First-principles data

Me-amd* + HCOOH* → HMe-amd* + HCOO* on the Ru(10-11) surface, HMe-amd: N,N'-dimethylacetamidine, Me-amd: N,N'-dimethylacetamidinate by optB88-vdW//rev-vdW-DF2 (remark: not checked against measurements) → ΔE of reaction with adsorbates at infinite separation -0.65 eV